At the PBEsol on rescaled r2SCAN geometries level, the bound S–vacancy pair, with the vacancy on the N site, in TaN (space group P$\bar{6}$2m) (S with 5 Ta and 2 N neighbors) (remark: not checked against measurements; the small cell strains the interstitial, raising its energy) shows a binding energy of interstitial sulfur to the vacancy excluding ZPE (positive for attraction) of 3.82 eV and an E$_{b}$(S–vacancy) for interstitial S (positive = bound, incl. r²SCAN ZPE) of 3.82 eV.
According to r2SCAN+rVV10, the etch reaction CaF2(s) + CO(g) → CaF2(CO)(g) of CaF$_{2}$(s) (space group Fm-3m) has an overall energy of reaction per atom etched of 4.23 eV.
According to optB88-vdW//rev-vdW-DF2, the reaction 29 NiSi(s) + Ni(EtCp)2(g) → 15 Ni2Si(s) + 14 SiC(s) + 9 H2(g) (remark: this method missed its lab check, putting depositions too far uphill) has a reaction energy (electronic) of -5.09 eV, a reaction free energy ΔG(T = 200 °C, p$_{i}$ = 1 bar for each gas) of -10.76 eV, a reaction free energy ΔG(T = 300 °C, p$_{i}$ = 1 bar for each gas) of -11.56 eV and a reaction free energy ΔG(T = 400 °C, p$_{i}$ = 1 bar for each gas) of -12.34 eV.
According to HSE06, a Ga vacancy near the interface of Al$_{2}$O$_{3}$ on the Ga-terminated surface of GaAs(001) (0.8 Å from interface 1 toward the GaAs bulk, top cation-terminated (001) GaAs/Al$_{2}$O$_{3}$ boundary, bonds to 2 As + 2 O) (remark: one site in one model; one charge is only metastable; this method missed its lab check; includes rebonding) has a defect transition level above the valence band of GaAs for charge 0 → -1, without lattice relaxation after the transition of 0.41 eV, an E(q = -1, geometry of q = 0) − E(q = -1, relaxed geometry) of 0.49 eV and a mass-weighted distortion ΔQ (0/-1) of 5.2 amu^½ Å.
At the rev-vdW-DF2//r2SCAN+rVV10 level, the reaction TiCl4 → TiCl3* + Cl* (dissociative adsorption) on bare GaN(10-10) (0.99 nm² surface cell) (remark: r2SCAN+rVV10 missed its lab check on barriers; a higher saddle may lie on the way; other bonds change too; the saddle covers only a later part of the step; the saddle covers only part of the step) shows a reverse activation energy of 0.28 eV.
According to r2SCAN+rVV10, a vacuum-separated ZrO$_{2}$ (001) slab containing 6 cation planes and constructed from the non-centrosymmetric orthorhombic structure (space group Pca2_1) (polarization along c, 1×2 surface cell, positive and negative polar surfaces bearing 2 OH⁻ and 2 H⁺ respectively, Mg-doped (1 on Zr sites, with 1 O vacancy, per 53 Å² cell), dopants in the surface cation layer on the negative side) (remark: this method missed its lab check; the doped film is only metastable with the dopants in the middle; includes a rearrangement of a face with the dopants in the middle) has a segregation energy from the film center, negative if favorable of -0.804 eV per Mg.
At the optB86b-vdW on r2SCAN geometries level, Sb on Ti's site in TiAl3 (space group I4/mmm) (remark: not checked against measurements) shows a Sb impurity formation energy, referenced to bulk Sb and bulk Ti of 3.40 eV.
At the DD-PBE0 on HSE06 geometries level, Rh on the In site (RhIn) in bixbyite In$_{2}$O$_{3}$ (space group Ia$\bar{3}$) (charge +1, spin 1/2, on the In site with 6 O at a mean 2.18 Å, about Ci symmetry, nucleus: Rh with 6 O at 1.99 to 2.05 Å, part of the defect and with the most spin) shows a spin density integrated over the atom's Voronoi cell of 0.758 electrons.
At the transition-state theory on r2SCAN+rVV10 level, a single Mg adatom on TiN(111), with a full layer of O in the places of the next N (remark: this method missed its lab check on barriers; an idealized termination) shows a single-path hopping rate in the most favorable direction at 25 °C of 47 s⁻¹, a single-path hopping rate in the most favorable direction at 100 °C of 9300 s⁻¹, a single-path hopping rate in the most favorable direction at 250 °C of 3.9e+06 s⁻¹ and a single-path hopping rate in the most favorable direction at 400 °C of 1.1e+08 s⁻¹.
At the r2SCAN level, an O atom (bonded to 3 Ga; 2.94 Å from the defect) at an O vacancy with one H 2.4 Å away (charge -1; as H on metal; the missing O was bonded to 3 Ga; the metals nearest to the vacant site are Ga at 1.4 Å, Zn at 2.0 Å, Ga at 2.3 Å, Zn at 3.0 Å and Ga at 3.2 Å) in amorphous InGaZnO_x (In/Ga/Zn molar ratio 1/2/1) (remark: such values missed their lab check; a learned potential made the glass; metals trap two of the electrons, and in HSE06 such forms are almost never as stable as charge +1) shows a ¹⁷O NMR quadrupolar coupling parameter C_Q of 5.49 MHz and an electric-field-gradient (EFG) asymmetry η of 0.55.
According to r2SCAN ΔSCF on r2SCAN+rVV10 geometries, a C atom (bonded to 3 H and N; one of 3 alike) of intact adsorbed AlH3(NMe3) on bare Cu(111) (coverage 1.14 per nm²) (remark: not checked against measurements; at best metastable, as a reacted form is lower) has an initial-state part of the C 1s shift (relative to C bonded to 3 H and N in gaseous AlH3(NMe3), after adding the adsorbate-free surface's work function) of 1.37 eV.
At the r2SCAN+rVV10+SOC level, As_ad on free-standing ML 2H-WSe$_{2}$ (remark: the same atoms are lower as another defect; such values missed their lab check) shows an E(+/0) - E$_{VBM}$ of -0.12 eV, a donor ionization energy (+/0) of 1.53 eV, a Fermi-level position of the +1/0 charge-state transition, with the vacuum level as zero of -5.21 eV, an acceptor ionization energy (0/−) of 1.31 eV, an E$_{CBM}$ - E(0/−) of 0.10 eV and a Fermi-level position of the 0/-1 charge-state transition, with the vacuum level as zero of -3.78 eV.
According to PBEsol, S at the fcc Au Σ5 (210)[001] symmetric tilt GB (solute coverage of one atom per 0.76 nm²) (remark: the same calculation in r2SCAN missed its lab check) has a solute segregation energy to the lowest-energy site from a substitutional site in bulk Au (negative if bound) of -0.76 eV.
According to PBEsol + defect scattering theory, a defect pair of the H interstitial and a vanadium-site vacancy (H$_\text{i}$–v$_\text{V}$) in VSi$_{2}$ (space group P6$_{2}$22) (remark: not checked against measurements; only the initial slope, as a whole at.% may add far less) has a Tr(Δρ$_{0}$)/(3c) (c → 0) of 60.6 μΩ cm per at.%.
At the rev-vdW-DF2 level, the band of the C-H stretch of CH3 bonded to Si (the higher in wavenumber of 2 such; one mode per cell) at the reacting site after the step SiMe3(NMe2) → SiMe3* + NMe2* on bare (0001) facet of β-phase Si$_{3}$N$_{4}$ (1.5 nm² supercell) (remark: the product may have lower forms) shows an average length of the stretching bonds of 1.098 Å.
According to RPBE//rev-vdW-DF2, the reaction ZrCpCl* → ZrCl* + (Cp)* on Al-terminated D023-ZrAl3(110) (remark: a much lower path may exist; DFT didn't follow the whole path) has a reaction barrier measured from the adsorbed reactant of 1.55 eV.
At the r2SCAN level, an O atom (bonded to 3 Ga; 3.30 Å from the defect) at an O vacancy (charge 0; the missing O was bonded to 3 Ga and 1 Zn; nearest metals Ga at 1.4 Å, Ga at 1.8 Å, Zn at 2.6 Å, Ga at 2.8 Å and Ga at 3.5 Å) in amorphous Ga-Zn oxide (Ga:Zn = 5:1) (remark: not checked against measurements; a learned potential made the glass; includes a lasting rearrangement of the glass; with the core hole its sign may differ) shows an initial-state oxygen 1s core-electron binding energy minus its mean value in the film without defects of -0.12 eV and an O 1s BE shift (initial state only, same atom, defective minus pristine) of -0.31 eV.
At the HSE06+D3(BJ) level, O at an interstitial site near the interface between the MoS$_{2}$ monolayer and its amorphous HfO$_{2}$ overlayer (0.4 Å into the monolayer MoS2 from interface 1, bonded to 3 Hf at charge +1, bonded to 3 Hf at charge -2) (remark: one site in one model; one charge is only metastable; the glass itself may hold the carrier; includes a wider rearrangement of the stack; the defect moves or rebonds away from this site; not converged with the cell's size; its depth differs with its charge; this method missed its lab check; includes rebonding) shows a vertical +1 → 0 transition level above the valence band maximum of monolayer MoS$_{2}$ of 2.13 eV, an E(q = 0, geometry of q = +1) − E(q = 0, relaxed geometry) of 2.73 eV and a mass-weighted distortion ΔQ (+1/0) of 29.0 amu^½ Å.
According to harmonic transition-state theory on RPBE//rev-vdW-DF2, the reaction Rh(acac)(cod)* → Rh(CH3C(O)CHC(CH2)O)(cod)* + H* on Rh(111) precovered with 4.5 C2H5 per nm² (1.57 nm² cell, acac: acetylacetonate, cod: 1,5-cyclooctadiene) (remark: may be too fast, as any rise to the separated fragments isn't counted) has a log10 of the reactive sticking probability at 300 °C, assuming no blocking by the layer of -32.5.
According to RPBE on rescaled r2SCAN geometries, a freestanding 0.67 nm thick membrane with (100) surface orientation, made of TaC (space group Fm$\bar{3}$m) (3-layer slab) (remark: this method missed its lab check on elements' work functions) has a WF of 3.35 eV.
According to r2SCAN, a defect pair of La on the Al site and interstitial O (La$_\text{Al}$–O$_\text{i}$) in α-Al$_{2}$O$_{3}$ (charge 0, atom: O with 1 O at 1.44 Å, 1 Al at 1.73 Å and 1 La at 2.37 Å, part of the defect) has a net Bader charge on O in the ground state of -0.79 e and a change in O Bader charge relative to the perfect crystal of 0.88 e.
At the r2SCAN with half a core hole level, an O atom (neighbours In at 2.15 Å (which has 5 O), In at 2.17 Å (6 O), In at 2.20 Å (6 O), In at 2.24 Å (6 O)) in amorphous InGaZnO_x (In/Ga/Zn molar ratio 10/1/1) (defect-free, melt-quenched sample 7, broadened by 1 eV, energy scale aligned to the experimental peak of ZnO) (remark: not checked against measurements; a learned potential made the glass) shows an O K-edge absorption intensity at the top of peak 1 of 3 (as a cross section) of 1.20 Mb, an oxygen K-edge photoabsorption cross section at peak 2 of 3 of 0.60 Mb and a maximum cross-section of the 3rd of 3 peaks in the O K-edge absorption spectrum of 0.98 Mb.
According to r2SCAN on HSE06 geometries, Co on the Hf site (CoHf) in hafnon (HfSiO$_{4}$) (charge -2, spin 3/2, about Cs symmetry, nucleus: O with 1 Si at 1.61 Å, 1 Co at 2.15 Å and 1 Hf at 2.16 Å, 2.15 Å from the atom with the most spin, mean of 2 alike) (remark: the sign means little, as η is near 1) has a C$_{Q}$(¹⁷O) of 2.66 MHz.
According to r2SCAN+rVV10//rev-vdW-DF2, adsorbed CH$_{3}$C(CH$_{2}$)CH$_{3}$ on θ-CuAl$_{2}$(101) with mixed Al/Cu termination (remark: the same calculation in rev-vdW-DF2 missed its lab check) has an E$_{ads}$ (negative if bound) of -0.57 eV and an E$_{form}$ using CH$_{4}$ gas and H$_{2}$ gas as references of 3.13 eV.
According to HSE06, a defect pair of Hf on the La site and an O-site vacancy (HfLa–VO) in hexagonal La$_{2}$O$_{3}$ (space group P$\bar{3}$m1) (charge -3, spin 1, on the O site with 4 La at a mean 2.39 Å, about Cs symmetry, nucleus: La with 6 O at 2.40 to 3.03 Å, 3.69 Å from the atom with the most spin, mean of 2 alike) (remark: the ground state is unsure) has a spin density integrated over the atom's Voronoi cell of 0.334 electrons, a net s-electron spin within the atom's projector augmented-wave sphere of 0.005 electrons, a net p-electron spin within the atom's projector augmented-wave sphere of 0.015 electrons, a d-projected spin magnetization within the atom's PAW sphere of 0.124 electrons and an atomic f spin population ρ$_{f}$ (PAW sphere) of 0.014 electrons.
According to DD-PBE0 on HSE06 geometries, a defect pair of Be on the Al site and C on the N site (BeAl–CN) in wurtzite AlN (charge -1, spin 1/2, about C3v symmetry, nucleus: Al with 4 N at 1.89 to 1.93 Å, 2.94 Å from the atom with the most spin) (remark: the isotropic part lacks core polarization) has an a$_{iso}$(²⁷Al) of -1.31 MHz and a b(²⁷Al) = (A$_{∥}$ − A$_{iso}$)/2 of 0.46 MHz.
According to r2SCAN on HSE06 geometries, a defect pair of Sc on the Hf site and Ta on the Hf site (ScHf–TaHf) in o-HfO$_{2}$ (space group Pca2$_{1}$) (charge -1, spin 1/2, about C1 symmetry, nucleus: O with 1 Ta at 2.04 Å and 2 Hf at 2.11 to 2.14 Å, 2.04 Å from the atom with the most spin) (remark: the electron may be partly the host's own; in a test radical the isotropic part was over 25% off the all-electron value) has a Fermi contact hyperfine coupling a$_{iso}$ of ¹⁷O of -0.88 MHz and an anisotropic part b of the ¹⁷O hyperfine interaction (A∥ = a$_{iso}$ + 2b) of -3.99 MHz.
At the r2SCAN level, chlorine interstitial (Cl_i) in a-In-Ga-Zn-O with In:Ga:Zn = 3:2:1 (where the charge -1 state is a chloride ion with Cl bound to one In at 2.60 Å and another at 2.85 Å, Fermi energy at the conduction band edge, relative to half a Cl$_{2}$ molecule) (remark: a learned potential made the glass; not checked against measurements; one site in one model; includes a lasting rearrangement of the glass) shows a formation energy in charge state -1 of -0.63 eV.
At the CCSD(T)//ωB97X-D3(BJ) level, the fragmentation of an isolated Hf(GeH$_{3}$)Cl$_{3}$ molecule into HfCl$_{3}$⁻ and GeH$_{3}$ upon electron attachment (remark: not checked against measurements) shows a thermochemical threshold E$_{th}$(0 K) of 1.21 eV.
According to r2SCAN+rVV10, one CH4 molecule in As$_{2}$Se$_{3}$ glass (at one cell's bottleneck, in a ring of 6 As and 5 Se atoms, centred 2.08 Å from the nearest atom of the undisturbed glass, closest contact H to As 2.60 Å) (remark: not checked against measurements; a learned potential made the glass; one of the path's saddles is unconfirmed, so the barrier may be too low; a lower path may be missing) has a percolation barrier for permeation through the glass, measured from the free gas of 1.24 eV, an E$_{TS}$ − E$_{min}$ for diffusion (TS: highest point of the easiest path through the glass, min: lowest-energy site) of 1.25 eV and a change in the permeation barrier due to zero-point motion of 0.09 eV.
At the HSE06-D3(BJ) on r2SCAN+rVV10 geometries level, a parallel bilayer of CdI2-type ZnCl2 on PtS2 midway between AbC AbC and AbC BcA stacking (stacking written from the bottom layer up, anion sites capitalized, lattice mismatch fully accommodated by strain) (remark: not checked against measurements; sensitive to the layer spacing, which this method didn't relax) shows an E$_{rel}$ (reference: AbC AbC stacking) of 17.97 meV per unit cell.
According to r2SCAN, an added Ge atom in a-Hf$_{41}$Si$_{11}$N$_{48}$ (optimized from starting points in the largest free-volume pockets, avg. over sites) (remark: this method missed its lab check; a learned potential made the glass; single hops understate the barrier to diffusion) has an E$_{m}$ of the easiest single hop of 0.95 eV and an E$_{sol}$ at the saddle point of the easiest hop, referenced to bulk Ge of 1.87 eV.